Computed values

| Compound | Symmetry | System | Theory | E(ε) − E(0) [meV/atom] | Mean biaxial stress (tension positive) [GPa] |
|---|---|---|---|---|---|
| As1 B1 Ga1 P1 | R3m | under biaxial strain of +2.4% in the (0001) plane, other dimensions fixed | r²SCAN | 14.65 | 5.525 |
| Co1 Pd3 | P6_3/mmc | under biaxial strain of +1.5% in the (0001) plane, other dimensions fixed | MEAM (force field) | 10.65 | 7.917 |